formula, space group, method, result
tetragonal GeMoO4, I41md, r2SCAN+U, mean Ge Bader volume 6.3 Å³; mean Mo Bader volume 10.4 Å³; mean O Bader volume 11.5 Å³
KNp6O18, P1, r2SCAN+U, mean K Bader volume 22.6 Å³; mean Np Bader volume 14.9 Å³; mean O Bader volume 16.6 Å³
monoclinic ZnVO3, C2/c, r2SCAN+U, mean Zn Bader volume 10.2 Å³; mean V Bader volume 7.0 Å³; mean O Bader volume 12.2 Å³
trigonal Co2Si3, P-3m1, DFT-r2SCAN, mean Co Bader volume 11.9 Å³; mean Si Bader volume 11.3 Å³